{"compound": "subsurface O interstitial in Al3Sc(111) (Al/Sc termination)", "system": "the most weakly bound atom of an adsorbed layer of 4.6 O atoms/nm² (4 per cell), with the others left on the surface, most stable site up to 2.15 Å deep", "method": "RPBE on rescaled rev-vdW-DF2 geometries", "remark": "the same calculation in rev-vdW-DF2 missed its lab check on pure metals", "ΔE relative to on-surface O [eV]": 0.82}
{"compound": "free-standing pristine hexagonal bilayer SiO2", "method": "HSE06+rVV10 on r²SCAN+rVV10 geometries", "E_HOMO vs. vacuum [eV]": -9.31, "E_LUMO vs. vacuum [eV]": -2.25}
{"compound": "TaC(001)/m-HfO2(001)/TaC(001) MIM structure", "system": "O atom (bonded to 4 Hf at 2.07 to 2.36 Å; 5.0 Å into the monoclinic HfO2(001) from the electrode's outer plane) in a stack", "method": "LAK ΔSCF on r²SCAN geometries", "remark": "atoms' shifts narrowly missed their lab check; one small model of the interface; the oxide's binding energies are probably too high", "O 1s binding energy relative to the Fermi level, calibrated to one measured line [eV]": 531.99}
{"compound": "ZnInGaO4", "space_group": "R3m", "system": "interstitial Pt", "method": "G0W0@r²SCAN + r²SCAN relaxation energies", "remark": "a lower state may be missing; spin-orbit coupling matters here, and is left out; less sure for a partly filled d or f shell; an unsure finite-size correction; the host's gap may be too narrow; not converged with the cell's size; not checked against measurements", "(4+/2+) transition level above the valence band [eV]": 1.12}
{"compound": "tetragonal GeO2", "system": "titanium substituting for germanium (Ti_Ge), net spin 0 μB at charge 0 and 1 μB at charge -1", "method": "HISS", "total mass-weighted distortion ΔQ (0/-1) [amu^½ Å]": 1.00, "maximum atomic displacement between charge states 0 and -1 [Å]": 0.08}
{"compound": "AlH3(NMe3) adsorbed on bare Cu(111)", "system": "coverage 1.14 per nm², intact", "method": "r²SCAN+rVV10", "remark": "at best metastable, as a reacted form is lower in r2SCAN+rVV10", "surface deformation energy [eV]": 0.07, "ΔE_def of the adsorbate [eV]": 0.58, "interaction energy (E_int) of the distorted fragments, adsorbate and surface [eV]": -2.58, "nonlocal dispersion contribution to the adsorption energy [eV]": -0.48}
{"compound": "HfOsP", "space_group": "P-62m", "system": "r2SCAN structure", "method": "PBEsol + Boltzmann transport with a constant mean free path", "remark": "the same calculation in r2SCAN missed its lab check; so anisotropic that a polycrystal's value can lie far from the mean", "Hall carrier density at 295 K from the absolute value of the average Hall coefficient [×10²² cm⁻³]": 1.14, "295 K Hall mobility per nm of MFP [cm²/(V s)]": 3.49}
{"compound": "chlorine–tin neutral-atom pair in isolation", "system": "lowest electronic state found, classical scattering by the repulsive part of the potential, by centre-of-mass energy", "method": "scalar-relativistic LDA", "remark": "not checked against measurements", "MTCS at 100 eV [Å²]": 4.27, "MTCS at 300 eV [Å²]": 2.55, "MTCS at 1000 eV [Å²]": 1.34, "MTCS at 3000 eV [Å²]": 0.650}